Computed values

[r2SCAN] Ba3Se2Te (#164): calculated energy gap = 2.06 eV